With r2SCAN, we obtain for SrZrPd2 [P4/mmm] (remark: metallic, and in good metals electrons carry most of the heat) a carrier thermal conductivity LσT at 300 K calculated with PBEsol of 39 W/m-K, a B/G ratio of 2.55, a longitudinal acoustic velocity of 4.02 km s⁻¹, a shear sound velocity of 2.04 km s⁻¹, a Debye velocity of 2.29 km s⁻¹, a θD of 243 K and a glass limit of κ_lat of 0.57 W/m-K.

Calculations on Ru4CuAl5 [P4/mmm] with r2SCAN (remark: metallic, and in good metals electrons carry most of the heat) yield a carrier thermal conductivity LσT at 300 K calculated with PBEsol of 62 W/m-K, a B/G ratio of 1.81, a longitudinal acoustic velocity of 6.73 km s⁻¹, a shear sound velocity of 3.80 km s⁻¹, a Debye velocity of 4.22 km s⁻¹, a θD of 532 K and a glass limit of κ_lat of 1.4 W/m-K.

With r2SCAN, we obtain for Mn3Al5 [I4/mmm] (remark: metallic, and in good metals electrons carry most of the heat) a carrier thermal conductivity LσT at 300 K calculated with PBEsol of 33 W/m-K, a B/G ratio of 1.14, a longitudinal acoustic velocity of 6.95 km s⁻¹, a shear sound velocity of 4.41 km s⁻¹, a Debye velocity of 4.85 km s⁻¹, a θD of 598 K and a glass limit of κ_lat of 1.5 W/m-K.

Calculations on Ta4Nb3 [R-3m] with r2SCAN (remark: metallic, and in good metals electrons carry most of the heat) yield a Wiedemann–Franz electronic thermal conductivity at 300 K of 37 W/m-K, a B/G ratio of 3.62, a longitudinal acoustic velocity of 4.46 km s⁻¹, a shear sound velocity of 2.00 km s⁻¹, a Debye velocity of 2.26 km s⁻¹, a θD of 256 K and a glass limit of κ_lat of 0.68 W/m-K.